Computed values

rearranged form of amorphous HfO2 with F, then modified (added HF: 5.0 per nm²), recoil ejection of H from the surface, H atom 2.36 Å below the topmost atom, with 1 H-F bond to the surface, recoil along the outward surface normal, 1.19 nm² cell, 0 K | RPBE on r2SCAN geometries (remark: not checked against measurements; a learned potential made the glass) | energy required to fully detach neutral H without re-optimisation of any atomic positions: 5.60 eV
clean Mo(100) surface after addition of 15.2 F/nm², recoil ejection of F from the surface, outward normal impulse on an outermost fluorine atom bound to the surface via 2 molybdenum neighbors, 0.79 nm² simulation cell at 0 K | PBEsol on r2SCAN geometries (remark: the same calculation in r2SCAN missed its lab check on differences between elements' cohesive energies) | energy required to fully detach neutral F without re-optimisation of any atomic positions: 5.08 eV
Si(100)-(2×1), with one H on each dimer atom, then modified (added HCl: 1.7 per nm²), recoil ejection of H from the surface, kick along the outward normal to the H atom, which has 1 H-Si bond to the surface and lies 0.56 Å below the highest atom, 1.18 nm² cell at 0 K | HSE06 on r2SCAN geometries (remark: the same calculation in r2SCAN missed its lab check on differences between elements' cohesive energies) | energy required to fully detach neutral H without re-optimisation of any atomic positions: 3.49 eV